Computed values

HSE06 (relaxed in HSE06) predicts that an O vacancy holding one H in amorphous Ga-Zn oxide (Ga:Zn = 5:1) (24 sampled sites that can trap electrons, Fermi level at the conduction band minimum) (remark: a learned potential made the glass; not checked against measurements) has a percentage of sites with q = -1 as the lowest-energy charge state of 38 %.